Computed values

With rSCAN, we obtain for monoclinic Pt$_{3}$PdGe$_{4}$ (space group Pm) (remark: doubtful: it includes the strain energy of another functional's geometry) a PtGe–PdGe mixing energy (Pnma endmembers as reference) of -9.511 meV/atom.

With rSCAN, we obtain for Pd3PtGe4 (space group Pm) (remark: doubtful: it includes the strain energy of another functional's geometry) a PtGe–PdGe mixing energy (Pnma endmembers as reference) of -8.701 meV/atom.